Calculated properties

Q: What does PET-MAD-S 1.6 (machine-learned potential) give for RbLi₂F₃ (space group I4/mmm, no. 139)?
A: The polycrystalline shear modulus in the Voigt-Reuss-Hill approximation is 21.29 GPa, the polycrystalline Young's modulus (Hill) is 56.08 GPa, the second-order elastic constant C11 is 82.10 GPa, the second-order elastic constant C12 is 76.75 GPa, the second-order elastic constant C13 is 14.18 GPa and the second-order elastic constant C33 is 94.51 GPa.

Task: estimate the PET-OMAD-S+D3(BJ) (machine-learned potential) result for ZrSe₂Cl₂ (space group C2/m, no. 12).
Answer: polycrystalline shear modulus in the Voigt-Reuss-Hill approximation 21.85 GPa, polycrystalline Young's modulus (Hill) 53.77 GPa and Poisson's ratio from the Hill-averaged bulk and shear moduli 0.231

Task: estimate the SevenNet-0 (machine-learned potential) result for TaAuZn₂ (space group Cmmm, no. 65).
Answer: polycrystalline shear modulus in the Voigt-Reuss-Hill approximation 17.42 GPa, polycrystalline Young's modulus (Hill) 50.56 GPa, Poisson's ratio from the Hill-averaged bulk and shear moduli 0.451, longitudinal sound speed in the polycrystalline material 3.860 km s⁻¹, v_t (polycrystal) 1.151 km s⁻¹ and Θ_D (elastic) 154.8 K

Q: What does MEAM (force field) give for V₃Co₇ (space group C2/m, no. 12)?
A: The polycrystalline shear modulus in the Voigt-Reuss-Hill approximation is 59.57 GPa, the polycrystalline Young's modulus (Hill) is 161.2 GPa, the Poisson's ratio from the Hill-averaged bulk and shear moduli is 0.353, the longitudinal sound speed in the polycrystalline material is 5.613 km s⁻¹, the v_t (polycrystal) is 2.675 km s⁻¹ and the Θ_D (elastic) is 399.4 K.

Task: estimate the PBEsol result for Fr₃K₂AgSbP (space group R3m, no. 160).
Answer: polycrystalline shear modulus in the Voigt-Reuss-Hill approximation 7.77 GPa, polycrystalline Young's modulus (Hill) 20.27 GPa, highest Gamma-point phonon wavenumber of the calculated cell 284.3 cm⁻¹, enthalpy of mixing ΔH_mix from the R3̄m end members Fr₃K₂AgSb₂ and Fr₃K₂AgP₂ 0.687 meV atom⁻¹, Poisson's ratio from the Hill-averaged bulk and shear moduli 0.304 and longitudinal sound speed in the polycrystalline material 2.242 km s⁻¹

Q: What does PET-OMat-S (machine-learned potential) give for VWO₅ (space group C2/c, no. 15)?
A: The polycrystalline shear modulus in the Voigt-Reuss-Hill approximation is 33.33 GPa, the polycrystalline Young's modulus (Hill) is 84.62 GPa, the highest Gamma-point phonon wavenumber of the calculated cell is 988.9 cm⁻¹, the Poisson's ratio from the Hill-averaged bulk and shear moduli is 0.270, the longitudinal sound speed in the polycrystalline material is 4.681 km s⁻¹ and the v_t (polycrystal) is 2.630 km s⁻¹.

Q: What does SevenNet-l3i5 (machine-learned potential) give for Mn₂VS₄ (space group C2/m, no. 12)?
A: The polycrystalline shear modulus in the Voigt-Reuss-Hill approximation is 34.37 GPa, the polycrystalline Young's modulus (Hill) is 77.19 GPa, the Poisson's ratio from the Hill-averaged bulk and shear moduli is 0.123, the longitudinal sound speed in the polycrystalline material is 4.476 km s⁻¹, the v_t (polycrystal) is 2.935 km s⁻¹ and the Θ_D (elastic) is 371.0 K.

Task: estimate the EAM (force field) result for Co3Ni3Cu10 (space group Cmmm).
Answer: polycrystalline shear modulus in the Voigt-Reuss-Hill approximation 63.72 GPa, polycrystalline Young's modulus (Hill) 164.1 GPa, highest Gamma-point phonon wavenumber of the calculated cell 295.9 cm⁻¹, enthalpy of mixing ΔH_mix from the Fmmm end members Ni₃Cu₅ and Co₃Cu₅ 0.295 meV atom⁻¹, Poisson's ratio from the Hill-averaged bulk and shear moduli 0.288 and longitudinal sound speed in the polycrystalline material 4.898 km s⁻¹

Task: estimate the SevenNet-0 (machine-learned potential) result for SrPt₂CuGa (space group I4̄m2, no. 119).
Answer: polycrystalline shear modulus in the Voigt-Reuss-Hill approximation 11.22 GPa, polycrystalline Young's modulus (Hill) 32.38 GPa, second-order elastic constant C11 112.1 GPa, second-order elastic constant C12 69.46 GPa, second-order elastic constant C13 99.35 GPa and second-order elastic constant C33 143.5 GPa

Q: What does PBEsol give for CuIn2AsTe2 (space group F222) (remark: doubtful: it relaxed to a cell whose proportions differ from the given one's by over 8%)?
A: The polycrystalline shear modulus in the Voigt-Reuss-Hill approximation is 22.15 GPa, the polycrystalline Young's modulus (Hill) is 58.32 GPa, the second-order elastic constant C11 is 86.57 GPa, the second-order elastic constant C12 is 27.43 GPa, the second-order elastic constant C13 is 43.90 GPa and the second-order elastic constant C33 is 73.86 GPa.

Q: What does PET-OMAD-S (machine-learned potential) give for chalcopyrite ZnSiP₂ (space group I4̄2d, no. 122)?
A: The polycrystalline shear modulus in the Voigt-Reuss-Hill approximation is 52.83 GPa, the polycrystalline Young's modulus (Hill) is 132.5 GPa, the second-order elastic constant C11 is 138.6 GPa, the second-order elastic constant C12 is 64.80 GPa, the second-order elastic constant C13 is 66.42 GPa and the second-order elastic constant C33 is 134.6 GPa.

Q: What does MACE-MPA-0 (machine-learned potential) give for Mn₅Cr₃Co₄Ge₄ (space group P4̄3m, no. 215)?
A: The polycrystalline shear modulus in the Voigt-Reuss-Hill approximation is 81.13 GPa, the polycrystalline Young's modulus (Hill) is 206.9 GPa, the highest Gamma-point phonon wavenumber of the calculated cell is 282.6 cm⁻¹, the enthalpy of mixing ΔH_mix from the F4̄3m end members Cr₂CoGe and Mn₂CoGe is -41.30 meV atom⁻¹, the Poisson's ratio from the Hill-averaged bulk and shear moduli is 0.275 and the longitudinal sound speed in the polycrystalline material is 5.620 km s⁻¹.

Task: estimate the MACE-MPA-0 (machine-learned potential) result for Sc4As2PSe (space group P4/mmm).
Answer: polycrystalline shear modulus in the Voigt-Reuss-Hill approximation 63.33 GPa, polycrystalline Young's modulus (Hill) 153.4 GPa, highest Gamma-point phonon wavenumber of the calculated cell 259.5 cm⁻¹, enthalpy of mixing ΔH_mix from the Pm3̄m end members Sc₄As₃Se and Sc₄P₃Se 6.921 meV atom⁻¹, Poisson's ratio from the Hill-averaged bulk and shear moduli 0.211 and longitudinal sound speed in the polycrystalline material 6.158 km s⁻¹

Q: What does MACE-MPA-0+D3(BJ) (machine-learned potential) give for IrAsTe (space group Pca2₁, no. 29)?
A: The polycrystalline shear modulus in the Voigt-Reuss-Hill approximation is 80.73 GPa, the polycrystalline Young's modulus (Hill) is 205.9 GPa, the Poisson's ratio from the Hill-averaged bulk and shear moduli is 0.276, the longitudinal sound speed in the polycrystalline material is 4.848 km s⁻¹, the v_t (polycrystal) is 2.698 km s⁻¹ and the Θ_D (elastic) is 331.2 K.

Q: What does PBEsol give for MgCd₃Sn₂O₈ (space group Pm, no. 6)?
A: The polycrystalline shear modulus in the Voigt-Reuss-Hill approximation is 50.26 GPa, the polycrystalline Young's modulus (Hill) is 135.5 GPa, the highest Gamma-point phonon wavenumber of the calculated cell is 603.1 cm⁻¹, the enthalpy of mixing ΔH_mix from the Pbam end members Cd₂SnO₄ and Mg₂SnO₄ is 13.76 meV atom⁻¹, the Poisson's ratio from the Hill-averaged bulk and shear moduli is 0.348 and the longitudinal sound speed in the polycrystalline material is 5.519 km s⁻¹.

Task: estimate the EAM (force field) result for Co₂Ni₅Pt₃Cu₆ (space group P1, no. 1).
Answer: polycrystalline shear modulus in the Voigt-Reuss-Hill approximation 61.15 GPa, polycrystalline Young's modulus (Hill) 163.7 GPa, highest Gamma-point phonon wavenumber of the calculated cell 289.8 cm⁻¹, enthalpy of mixing ΔH_mix from the Cm end members CoNi₄Cu₃ and CoPt₄Cu₃ -51.79 meV atom⁻¹, Poisson's ratio from the Hill-averaged bulk and shear moduli 0.339 and longitudinal sound speed in the polycrystalline material 4.512 km s⁻¹

Q: What does MACE-MPA-0 (machine-learned potential) give for Co₄CuAgSn₈ (space group C2/m, no. 12)?
A: The polycrystalline shear modulus in the Voigt-Reuss-Hill approximation is 37.19 GPa, the polycrystalline Young's modulus (Hill) is 97.54 GPa, the highest Gamma-point phonon wavenumber of the calculated cell is 208.7 cm⁻¹, the enthalpy of mixing ΔH_mix from the R3̄m end members Co₂CuSn₄ and Co₂AgSn₄ is 7.783 meV atom⁻¹, the Poisson's ratio from the Hill-averaged bulk and shear moduli is 0.311 and the longitudinal sound speed in the polycrystalline material is 4.057 km s⁻¹.

Q: What does MACE-MPA-0 (machine-learned potential) give for CaPt2Au4 (space group I4/mmm)?
A: The polycrystalline shear modulus in the Voigt-Reuss-Hill approximation is 27.17 GPa, the polycrystalline Young's modulus (Hill) is 75.64 GPa, the second-order elastic constant C11 is 139.0 GPa, the second-order elastic constant C12 is 117.4 GPa, the second-order elastic constant C13 is 83.64 GPa and the second-order elastic constant C33 is 205.7 GPa.

Q: What does PET-OMAD-S (machine-learned potential) give for Na₃LuAs₂ (space group C2/m, no. 12)?
A: The polycrystalline shear modulus in the Voigt-Reuss-Hill approximation is 25.47 GPa, the polycrystalline Young's modulus (Hill) is 63.07 GPa, the Poisson's ratio from the Hill-averaged bulk and shear moduli is 0.238, the longitudinal sound speed in the polycrystalline material is 3.833 km s⁻¹, the v_t (polycrystal) is 2.248 km s⁻¹ and the Θ_D (elastic) is 266.3 K.

Task: estimate the SevenNet-0 (machine-learned potential) result for TiNb2V (space group F-43m).
Answer: polycrystalline shear modulus in the Voigt-Reuss-Hill approximation 14.57 GPa, polycrystalline Young's modulus (Hill) 42.31 GPa, second-order elastic constant C11 187.1 GPa, second-order elastic constant C12 126.5 GPa, second-order elastic constant C44 8.49 GPa and Poisson's ratio from the Hill-averaged bulk and shear moduli 0.452

Task: estimate the MACE-MPA-0 (machine-learned potential) result for InAu₂SnBi (space group C2/m, no. 12).
Answer: polycrystalline shear modulus in the Voigt-Reuss-Hill approximation 8.97 GPa, polycrystalline Young's modulus (Hill) 25.43 GPa, Poisson's ratio from the Hill-averaged bulk and shear moduli 0.417, longitudinal sound speed in the polycrystalline material 2.436 km s⁻¹, v_t (polycrystal) 0.919 km s⁻¹ and Θ_D (elastic) 104.6 K

Task: estimate the PET-OMat-S (machine-learned potential) result for W₆Ag (space group C2/m, no. 12).
Answer: polycrystalline shear modulus in the Voigt-Reuss-Hill approximation 96.37 GPa, polycrystalline Young's modulus (Hill) 257.5 GPa, Poisson's ratio from the Hill-averaged bulk and shear moduli 0.336, longitudinal sound speed in the polycrystalline material 4.710 km s⁻¹, v_t (polycrystal) 2.340 km s⁻¹ and Θ_D (elastic) 308.2 K

Q: What does PET-OMAD-S (machine-learned potential) give for Mg₄ZnSn₃ (space group P4/mmm, no. 123)?
A: The polycrystalline shear modulus in the Voigt-Reuss-Hill approximation is 12.74 GPa, the polycrystalline Young's modulus (Hill) is 35.11 GPa, the second-order elastic constant C11 is 75.20 GPa, the second-order elastic constant C12 is 29.39 GPa, the second-order elastic constant C13 is 39.53 GPa and the second-order elastic constant C33 is 64.02 GPa.

Task: estimate the PET-OMat-S+D3(BJ) (machine-learned potential) result for InGaSSe (space group Cm).
Answer: polycrystalline shear modulus in the Voigt-Reuss-Hill approximation 16.13 GPa, polycrystalline Young's modulus (Hill) 40.77 GPa and Poisson's ratio from the Hill-averaged bulk and shear moduli 0.264

Q: What does PET-OMat-S (machine-learned potential) give for TaNbMo12 (space group R-3)?
A: The polycrystalline shear modulus in the Voigt-Reuss-Hill approximation is 101.6 GPa, the polycrystalline Young's modulus (Hill) is 267.1 GPa, the second-order elastic constant C11 is 370.6 GPa, the second-order elastic constant C12 is 167.5 GPa, the second-order elastic constant C13 is 183.5 GPa and the second-order elastic constant C33 is 346.1 GPa.

Q: What does SevenNet-l3i5 (machine-learned potential) give for ZrNiSi₂ (space group Cmcm, no. 63)?
A: The polycrystalline shear modulus in the Voigt-Reuss-Hill approximation is 47.54 GPa, the polycrystalline Young's modulus (Hill) is 129.6 GPa, the Poisson's ratio from the Hill-averaged bulk and shear moduli is 0.363, the longitudinal sound speed in the polycrystalline material is 6.163 km s⁻¹, the v_t (polycrystal) is 2.857 km s⁻¹ and the Θ_D (elastic) is 391.2 K.

Q: What does SevenNet-0 (machine-learned potential) give for Ni₂CuIn₂ (space group P3m1, no. 156)?
A: The polycrystalline shear modulus in the Voigt-Reuss-Hill approximation is 28.16 GPa, the polycrystalline Young's modulus (Hill) is 78.12 GPa, the second-order elastic constant C11 is 147.1 GPa, the second-order elastic constant C12 is 105.0 GPa, the second-order elastic constant C13 is 84.40 GPa and the second-order elastic constant C33 is 199.9 GPa.

Q: What does PET-OMAD-S (machine-learned potential) give for Nb11Mo (space group Cmmm)?
A: The polycrystalline shear modulus in the Voigt-Reuss-Hill approximation is 27.87 GPa, the polycrystalline Young's modulus (Hill) is 78.88 GPa, the Poisson's ratio from the Hill-averaged bulk and shear moduli is 0.415, the longitudinal sound speed in the polycrystalline material is 4.639 km s⁻¹, the v_t (polycrystal) is 1.767 km s⁻¹ and the Θ_D (elastic) is 230.6 K.

Q: What does EAM (force field) give for FeCo₆Ni₂ (space group C2/m, no. 12)?
A: The polycrystalline shear modulus in the Voigt-Reuss-Hill approximation is 62.64 GPa, the polycrystalline Young's modulus (Hill) is 167.6 GPa, the highest Gamma-point phonon wavenumber of the calculated cell is 295.9 cm⁻¹, the Poisson's ratio from the Hill-averaged bulk and shear moduli is 0.337, the longitudinal sound speed in the polycrystalline material is 5.405 km s⁻¹ and the v_t (polycrystal) is 2.678 km s⁻¹.

Q: What does PET-OMat-S (machine-learned potential) give for Ca₂Pd₃Al₄Ge (space group P4̄m2, no. 115)?
A: The polycrystalline shear modulus in the Voigt-Reuss-Hill approximation is 15.84 GPa, the polycrystalline Young's modulus (Hill) is 44.49 GPa, the second-order elastic constant C11 is 93.24 GPa, the second-order elastic constant C12 is 57.75 GPa, the second-order elastic constant C13 is 75.96 GPa and the second-order elastic constant C33 is 108.0 GPa.

Q: What does PET-OMat-S (machine-learned potential) give for ordered WGe₀.₇₅Si₁.₂₅ (space group Amm2, no. 38)?
A: The polycrystalline shear modulus in the Voigt-Reuss-Hill approximation is 143.0 GPa, the polycrystalline Young's modulus (Hill) is 345.1 GPa and the Poisson's ratio from the Hill-averaged bulk and shear moduli is 0.207.

Q: What does r2SCAN give for CaMgN₁₂ (space group F222, no. 22)?
A: The polycrystalline shear modulus in the Voigt-Reuss-Hill approximation is 16.34 GPa, the polycrystalline Young's modulus (Hill) is 44.88 GPa, the Poisson's ratio from the Hill-averaged bulk and shear moduli is 0.373, the longitudinal sound speed in the polycrystalline material is 5.945 km s⁻¹, the v_t (polycrystal) is 2.675 km s⁻¹ and the Θ_D (elastic) is 391.5 K.